- SiH2CH3 adsorbed on Si-terminated MnP-type RhSi(011) (axes b < a < c) precovered with 4.4 PF3 per nm², 1.58 nm² cell: rev-vdW-DF2 shortest Si–Rh bond length between adsorbate and surface 2.32 angstrom, shortest Si_ads–Si_surf distance 2.66 angstrom, shortest H–Si bond length between adsorbate and surface 1.66 angstrom, longest C-H bond length in the adsorbate 1.10 angstrom, adsorbate C–Si bond length 1.87 angstrom, longest Si-H bond length in the adsorbate 1.72 angstrom
- SiH₃SiH₂ on Rh(111) + 2.5 Me-amd/nm² precoverage, 1.57 nm² cell, Me-amd: N,N'-dimethylacetamidinate: rev-vdW-DF2 (remark: an adsorbate has partly split) shortest Si–Rh bond length between adsorbate and surface 2.25 angstrom, shortest H–Rh bond length between adsorbate and surface 1.63 angstrom, longest Si-H bond length in the adsorbate 1.90 angstrom, length of the Si–Si bond in the adsorbed state 2.91 angstrom